DFT results

compound	space group	method	result
monoclinic Li47TcO24	Pm, #6	r2SCAN meta-GGA	highest magnetic moment on any atom 1.91 Bohr magnetons; J_s 0.00 T; FM stabilisation energy against the most favourable competing order -1 meV per magnetic atom
Cd4SeS3	Pm-3m	r2SCAN+rVV10	incompressibility 83 GPa